Computed values

| formula | symmetry | case | functional | remark | result |
|---|---|---|---|---|---|
| HNiOF | R3m | neutral H vacancy, 28-atom cell | r²SCAN | - | mean outward shift of the defect site's first shell of neighbours 0.214 Å; largest shift of a host atom 0.214 Å |
| TaMoN (tantalum molybdenum nitride) | P4/nmm | substitutional La on the Ta site (LaTa), 1 in every 8 substituted | r²SCAN | - | substitution energy 1.71 eV |
| Heusler ZrNi$_{2}$Ga | - | - | PBEsol+DMFT | - | largest lasting moment of a d shell in the paramagnet 0.101 μB; largest instantaneous moment of a d shell 1.015 μB; mass enhancement of the quasiparticles 1.280 |
| ScFe2Pt9 | P4/mmm | - | r²SCAN+rVV10 | not the ground state | formation energy -0.56 eV per atom |
| Fr$_{4}$HfTe$_{4}$ (francium hafnium telluride) | I$\bar{4}$2m | (110) surface, 5.5-Å-thick slab | GGA-PBEsol | - | ionization energy 3.78 eV |
| scheelite-type CaMoO4 | I41/a | Ti substituting for Mo, 1 in 8 | SCAN+rVV10 | - | net spin moment of the cell 2 μB; largest spin moment on one atom 0.363 μB |
| beta-molybdenum diboride | - | substitutional Ti on the Mo site (TiMo), 1 in every 8 substituted | PBEsol+DMFT | - | largest lasting moment of a d shell in the paramagnet 0.092 μB; largest instantaneous moment of a d shell 1.723 μB |
| intermetallic MnRu$_{5}$Al$_{4}$(110) surface | P4/mmm | 6.3-Å-thick slab | LDA | doubtful: it includes the strain energy of another functional's geometry | surface energy 2.87 J/m² |
| intermetallic La$_{3}$Co$_{2}$Ga$_{3}$(010) surface | C2/m | 4.4-Å-thick slab | PBEsol+DMFT | - | calculated band gap 0.00 eV |
| Na$_{3}$BaCa$_{2}$Sb$_{2}$Bi | Amm2 | - | SCAN | doubtful: it includes the strain energy of another functional's geometry | energy of mixing from Na3Ba3Sb2Bi and Na3Ca3Sb2Bi in the P-62m structure 6.794 meV/atom |
| SrMgGe (strontium magnesium germanide) | Pnma | - | r²SCAN+D3(BJ) | - | volume 25.2 Å³ per atom |
| intermetallic CaMgCu | P2$_{1}$/c | - | r²SCAN | - | density of states within about 0.4 eV of the Fermi level 0.533 states/eV per atom |
| intermetallic Ba$_{2}$Ag(010) surface | Pnma | 7.1-Å-thick slab | GGA-PBEsol | - | surface energy 0.45 J/m² |
| ordered PbSe$_{0.25}$Te$_{0.75}$ | Pm | - | GW (G0W0 from r²SCAN) | - | calculated widest gap near the Fermi level 0.588 eV; calculated gap between filled and empty levels 0.588 eV |
| Ti2MoGe2Si4 | C222 | (001) surface, 13.1 Å film | GGA-PBEsol | - | density of states within about 0.2 eV of the Fermi level 0.656 states/eV per atom |
| platinum silicide(101) surface | I4/mcm | 8.0-Å-thick slab | AM05 | doubtful: it includes the strain energy of another functional's geometry | surface energy 1.61 J/m² |
| MoCu | P4/mmm | - | BLYP | doubtful: it includes the strain energy of another functional's geometry | formation energy 0.27 eV per atom |
| ordered Ga$_{0.6}$Al$_{0.4}$P$_{0.4}$As$_{0.6}$ | C2 | substitutional Sn on the Ga site (SnGa) (next to 3 As and 1 P), 1 in every 9 substituted | vdW-DF2 | - | calculated widest gap near the Fermi level 1.147 eV; calculated gap between filled and empty levels 0.000 eV |
| intermetallic ScZrAl(110) surface | I4mm | 11.1-Å-thick slab | HSE06 | - | work function 3.62 eV |
| rubidium hexafluorosilicate(110) surface | Fm$\bar{3}$m | 8.9-Å-thick slab | r²SCAN | - | surface energy 0.22 J/m² |
| intermetallic Sc$_{4}$Ir$_{2}$Pt(10$\bar{1}$1) surface | R$\bar{3}$m | 3.8-Å-thick slab | r²SCAN | - | density of states within about 0.2 eV of the Fermi level 0.736 states/eV per atom |
| intermetallic MgCo$_{4}$Ga$_{3}$ | R$\bar{3}$m | - | PET-OMat-S (machine-learned potential) | - | shear modulus (Hill average) 82.10 GPa; Young's modulus (Hill average) 209.3 GPa; elastic constant C11 280.4 GPa; elastic constant C12 102.2 GPa; elastic constant C13 81.16 GPa; elastic constant C33 303.2 GPa |
| Rb$_{2}$PdSe$_{2}$ (rubidium palladium selenide) | Immm | (100) surface, 5.7-Å-thick slab | r²SCAN | - | mean distance to the nearest neighbour 2.818 Å; distance between the film's outermost nuclei 4.337 Å; shortest distance between two atoms 2.424 Å |
| Zr4N | Pm-3m | neutral Zr vacancy (12-fold site), 40-atom cell | r²SCAN | - | density of states within about 0.4 eV of the Fermi level 0.799 states/eV per atom |